Calculated properties

When C3 Si2 Ti1 (P6₃mc, No. 186) (+3% uniaxial strain along [0001], other dimensions held) is calculated with SOGGA11, the theoretical E_g is 0.97 eV.

We ran PBEsol on O1 Sc4 (Pm-3m, No. 221) (remark: doubtful: the cell is unstable against strain in DFT) and found that its B_0 is 85 GPa.

We ran N12 on Al1 Ga1 Mg1 S2 Se1 Te1 (P1, No. 1) and found that its frequency of the highest optical mode at Γ in the computed cell is 436.2 1/cm and its mixing enthalpy with respect to P1 MgGaAlSe₃Te and P1 MgGaAlS₃Te is 2.897 meV per atom.

We ran r2SCAN50 on Cl6 Cs2 Mg1 Pb1 (Fm-3m, No. 225) and found that its theoretical direct band gap is 7.733 eV.